{"compound": "RhAl", "space_group": "Pm-3m", "system": "dissolved Mn, rich limits set by the pure elements or spontaneous vacancies, ignoring other compounds", "method": "DFT (r2SCAN)", "remark": "this method missed its lab check; this route is in doubt", "Rh-rich equilibrium activation enthalpy of diffusion via V_Rh, with its most stable site as the zero of energy [eV]": 8.20, "activation energy for Rh-vacancy-mediated diffusion at equilibrium under Al-rich conditions, referenced to the most stable site [eV]": 3.48}